With r2SCAN, we obtain for an O vacancy near the interface of HfO2/SiO2 on Si(001) (model 2) (3.1 Å into the amorphous HfO2 from interface 3, the second interface of SiO2 with HfO2, at a site bonded to 3 Hf) (remark: one site in one model; shallow levels aren't counted; a nearby site is lower; a lower state of another sort isn't counted; includes a wider rearrangement of the stack; a lower structure may be missing) an energetically favored charge state with EF at the VBM of silicon of 2 e and a stable defect charge at the n-type limit of the Si gap (EF = E_CBM) of 1 e. Calculations on interstitial H near the interfaces of the ZrO2/SiO2 stack on Si(001) (1.4 Å into amorphous SiO2 from interface 2, the first SiO2/ZrO2 interface, bonded to 1 O at charge +1 and to 3 Zr at charge -1) with HSE06 (remark: one site in one model; shallow levels aren't counted; its depth differs with its charge) yield an energetically favored charge state with EF at the VBM of silicon of 1 e and a stable defect charge at the n-type limit of the Si gap (EF = E_CBM) of -1 e.